Relaxed structures from a DFT study of Zr(NMe2)4 adsorbed on a free monolayer of WSe2

They can include metastable forms and reference structures, such as a clean host or a free molecule. Learned potentials proposed many of the starting structures, and made any amorphous part.

A slab (C8H24N4Se32W16Zr), relaxed in r2SCAN+rVV10 with the first atom held:
85
Lattice="13.1999 0 0 -6.5999 11.4314 0 0 0 27" pbc="T T F"
Se 1.65 0.953 5
Se 8.248 0.95 5.001
Se 11.551 0.949 5.002
Se 4.95 0.951 5.002
Se 0.002 3.807 5
Se 3.299 3.807 5.001
Se 6.601 3.807 5
Se 9.899 3.808 4.996
Se -1.648 6.666 4.999
Se 1.649 6.665 5.002
Se 4.951 6.667 4.996
Se 8.25 6.665 4.996
Se -3.3 9.523 4.997
Se 0.001 9.522 5.002
Se 3.301 9.525 5.001
Se 6.598 9.524 4.999
W 0 1.903 6.666
W 3.3 1.903 6.667
W 6.6 1.903 6.667
W 9.9 1.903 6.662
W -1.649 4.76 6.66
W 1.65 4.76 6.666
W 4.95 4.761 6.662
W 8.25 4.763 6.663
W -3.302 7.615 6.661
W 0 7.618 6.667
W 3.301 7.619 6.663
W 6.603 7.618 6.662
W -4.951 10.477 6.661
W -1.65 10.476 6.664
W 1.65 10.476 6.666
W 4.951 10.476 6.667
Se 1.65 0.948 8.331
Se 4.95 0.948 8.332
Se 8.251 0.951 8.33
Se 11.548 0.952 8.331
Se -0.002 3.809 8.33
Se 3.302 3.81 8.331
Se 6.599 3.814 8.33
Se 9.901 3.812 8.322
Se -1.654 6.661 8.329
Se 1.653 6.666 8.331
Se 4.954 6.665 8.322
Se 8.251 6.665 8.332
Se -3.305 9.521 8.319
Se -0.001 9.523 8.331
Se 3.301 9.522 8.331
Se 6.605 9.521 8.33
H 9.148 2.708 10.873
H 4.452 7.835 10.932
H -2.031 9.341 10.879
H 4.816 5.387 10.97
H -4.426 10.172 11.02
H -2.119 4.341 11.056
H 7.52 3.292 11.206
H -1.707 7.654 11.277
H 5.796 8.916 11.285
C 8.558 3.363 11.534
N 9.035 4.724 11.493
N 6.243 6.87 11.493
C 5.324 7.98 11.588
N -3.699 8.254 11.586
C -2.282 8.53 11.579
C -2.758 4.779 11.839
H 6.247 4.779 11.791
C 5.549 5.624 11.758
Zr 8.279 6.621 11.867
C -4.462 9.459 11.857
H -2.422 5.818 11.97
H 7.681 9.224 12.035
H 8.632 2.935 12.547
H 4.935 8.103 12.612
H -1.93 8.85 12.573
H 5.008 5.644 12.717
H 10.655 4.257 12.784
H -4.097 9.98 12.755
N 8.369 6.594 13.932
H 7.26 4.803 13.956
H -3.665 8.297 14.298
C 7.717 5.519 14.647
C -4.19 7.511 14.843
H 8.428 4.957 15.272
H 6.92 5.886 15.313
H -3.453 6.998 15.481
H 8.287 7.994 15.52

A slab (C8H24N4Se32W16Zr), relaxed in r2SCAN+rVV10 with the first atom held:
85
Lattice="13.1999 0 0 -6.5999 11.4314 0 0 0 27" pbc="T T F"
Se 1.65 0.953 5
Se 4.95 0.952 4.998
Se 8.252 0.952 5.001
Se 11.55 0.952 5.003
Se 0 3.81 5.002
Se 3.302 3.811 5.004
Se 6.601 3.813 5.003
Se 9.899 3.809 5.004
Se -1.651 6.667 5.004
Se 1.652 6.667 5.002
Se 4.952 6.665 5.004
Se 8.252 6.665 5.003
Se -3.3 9.523 5.001
Se 0.001 9.524 5
Se 3.302 9.524 5.001
Se 6.6 9.524 5
W 0.002 1.905 6.666
W 3.3 1.903 6.664
W 6.599 1.906 6.663
W 9.901 1.906 6.669
W -1.651 4.76 6.667
W 1.649 4.762 6.667
W 4.953 4.761 6.672
W 8.251 4.762 6.671
W -3.301 7.619 6.669
W 0.002 7.619 6.666
W 3.301 7.62 6.667
W 6.603 7.619 6.665
W -4.95 10.479 6.663
W -1.648 10.479 6.663
W 1.65 10.476 6.664
W 4.951 10.476 6.666
Se 11.554 0.95 8.329
Se 1.651 0.952 8.33
Se 4.951 0.953 8.33
Se 8.245 0.951 8.323
Se -0.001 3.809 8.333
Se 3.297 3.805 8.329
Se 6.605 3.806 8.338
Se 9.901 3.812 8.339
Se -1.649 6.664 8.328
Se 1.651 6.667 8.333
Se 4.955 6.671 8.33
Se 8.247 6.666 8.337
Se -3.3 9.531 8.326
Se 0 9.525 8.331
Se 3.301 9.526 8.332
Se 6.603 9.524 8.331
H -2.713 7.839 10.741
H 9.665 1.269 10.752
H 4.391 5.288 10.789
H 7.126 1.394 11.144
H 5.191 3.741 11.062
H -4.432 7.936 11.127
H 10.64 2.647 11.268
H -1.487 5.647 11.283
H 5.649 7.41 11.361
C 5.044 4.738 11.483
C -3.471 7.562 11.488
C 9.798 2.012 11.552
N 6.303 5.414 11.673
N -3.515 6.136 11.694
N 8.605 2.796 11.755
C 7.447 1.966 12.027
C -2.225 5.611 12.099
C 6.098 6.772 12.138
Zr 8.214 4.771 12.158
H 6.591 2.577 12.344
H -2.31 4.56 12.408
H 4.484 4.634 12.427
H 7.051 7.244 12.415
H -3.215 8.103 12.413
H 10.077 1.456 12.461
H 7.641 1.246 12.836
H -1.81 6.161 12.957
H 5.447 6.813 13.025
N 8.298 4.826 14.226
H 8.582 6.911 14.259
H 8.072 2.771 14.589
C 8.457 6.069 14.947
C 8.172 3.711 15.135
H 9.344 6.047 15.601
H 7.59 6.29 15.59
H 9.054 3.621 15.789
H 7.296 3.812 15.795

A slab (C8H24N4Se32W16Zr), relaxed in r2SCAN+rVV10 with the first atom held:
85
Lattice="13.1999 0 0 -6.5999 11.4314 0 0 0 27" pbc="T T F"
Se 1.65 0.953 5
Se 4.953 0.955 5.001
Se 8.256 0.954 5.006
Se 11.552 0.954 5.007
Se 0.004 3.813 5.003
Se 3.303 3.816 5.003
Se 6.604 3.816 5.004
Se 9.902 3.812 5.006
Se -1.646 6.673 5.007
Se 1.654 6.672 5.007
Se 4.952 6.672 5.006
Se 8.256 6.671 5.006
Se -3.296 9.528 5.006
Se 0.004 9.529 5.008
Se 3.304 9.53 5.009
Se 6.603 9.529 5.004
W 0.005 1.907 6.668
W 3.299 1.908 6.663
W 6.604 1.909 6.665
W 9.903 1.909 6.672
W -1.646 4.766 6.667
W 1.653 4.766 6.67
W 4.954 4.766 6.669
W 8.254 4.766 6.671
W -3.296 7.624 6.672
W 0.004 7.624 6.673
W 3.304 7.624 6.673
W 6.604 7.623 6.668
W -4.946 10.483 6.668
W -1.647 10.482 6.67
W 1.654 10.482 6.673
W 4.955 10.481 6.673
Se 1.655 0.956 8.335
Se 4.949 0.961 8.322
Se 8.251 0.957 8.336
Se 11.557 0.958 8.336
Se 0.003 3.81 8.328
Se 3.303 3.809 8.333
Se 6.602 3.812 8.334
Se 9.906 3.814 8.336
Se -1.646 6.668 8.337
Se 1.654 6.67 8.337
Se 4.955 6.672 8.336
Se 8.252 6.672 8.336
Se -3.299 9.531 8.336
Se 0.002 9.529 8.337
Se 3.304 9.53 8.338
Se 6.61 9.528 8.331
H 0.83 4.878 10.912
H 5.35 9.688 10.917
H -1.1 11.251 10.866
H 5.048 2.303 11.006
H -1.109 3.365 11.017
H 7.72 8.816 11.108
H 2.444 4.255 11.248
H -2.412 10.136 11.249
H 5.055 11.399 11.219
N 0.893 2.853 11.502
N -6.153 10.792 11.514
N 3.73 0.732 11.573
C 1.402 4.203 11.569
C 5.628 10.536 11.562
C -1.932 11.065 11.561
H -0.918 1.817 11.831
C 4.406 1.988 11.843
C -0.528 2.842 11.793
Zr 1.708 0.971 11.872
C -5.408 9.601 11.877
H 3.682 2.795 12.017
H -4.339 9.824 11.998
H 1.332 4.617 12.588
H 5.293 10.28 12.58
H -1.485 10.907 12.555
H 5.037 1.927 12.742
H -0.76 3.319 12.758
H 7.447 9.175 12.831
N 1.749 0.884 13.937
H -0.357 0.958 13.983
H 3.809 0.716 14.282
C 0.499 0.907 14.664
C 2.871 0.768 14.836
H 0.37 0.002 15.279
H 0.428 1.772 15.342
H 2.934 1.622 15.529
H -3.802 11.292 15.457

A slab (C8H24N4Se32W16Zr), relaxed in r2SCAN+rVV10 with the first atom held:
85
Lattice="13.1999 0 0 -6.5999 11.4314 0 0 0 27" pbc="T T F"
Se 1.65 0.953 5
Se 4.95 0.95 5.002
Se 8.252 0.949 5.003
Se 11.552 0.951 5
Se 0.001 3.809 5.003
Se 3.3 3.808 5.003
Se 6.6 3.806 4.999
Se 9.903 3.805 5
Se -1.648 6.668 5.003
Se 1.65 6.666 5.004
Se 4.951 6.667 5
Se 8.252 6.666 5
Se -3.299 9.525 5.001
Se 0.003 9.523 5.005
Se 3.301 9.524 5.002
Se 6.601 9.525 4.997
W 0.001 1.901 6.666
W 3.3 1.901 6.667
W 6.6 1.903 6.666
W 9.904 1.901 6.666
W -1.651 4.762 6.665
W 1.652 4.761 6.668
W 4.953 4.761 6.665
W 8.251 4.756 6.661
W -3.299 7.62 6.666
W 0.001 7.619 6.67
W 3.302 7.617 6.666
W 6.601 7.621 6.663
W -4.952 10.478 6.664
W -1.648 10.477 6.667
W 1.653 10.476 6.669
W 4.954 10.477 6.664
Se 1.648 0.945 8.334
Se 11.557 0.948 8.334
Se 4.949 0.95 8.333
Se 8.25 0.952 8.33
Se -0.003 3.807 8.325
Se 3.305 3.808 8.329
Se 6.602 3.808 8.329
Se 9.901 3.806 8.331
Se -1.652 6.667 8.334
Se 1.653 6.666 8.335
Se 4.954 6.668 8.331
Se 8.249 6.659 8.322
Se -3.302 9.53 8.327
Se 0.002 9.525 8.335
Se 3.309 9.522 8.327
Se 6.599 9.528 8.332
H 1.453 3.413 10.798
H -4.168 8.237 10.776
H 2.751 10.769 10.861
H 7.288 8.133 11.022
H 10.163 0.882 11.11
H 2.437 2.021 11.25
H -1.081 3.259 11.19
H 4.055 8.648 11.249
H -3.008 10.436 11.337
C 8.214 8.52 11.455
C 3.45 11.307 11.519
C 1.595 2.64 11.566
N -5.056 9.948 11.636
N 4.724 10.633 11.603
N 0.405 1.842 11.745
C 4.552 9.254 12.022
C -0.754 2.658 12.051
C -3.792 10.484 12.108
Zr 6.636 11.285 12.087
H 5.521 8.775 12.213
H 2.704 0.108 12.395
H 11.594 2.033 12.352
H 8.398 7.992 12.405
H 1.877 3.159 12.496
H 2.961 11.387 12.504
H -0.558 3.35 12.884
H 3.96 9.171 12.947
H -3.427 9.948 12.997
H 6.914 9.107 14.137
N 6.709 11.203 14.155
H -0.026 1.825 14.569
C 6.835 9.938 14.845
C 0.042 0.869 15.091
H 5.973 9.734 15.5
H -5.465 9.911 15.48
H 0.935 0.905 15.735
H 12.37 0.788 15.76
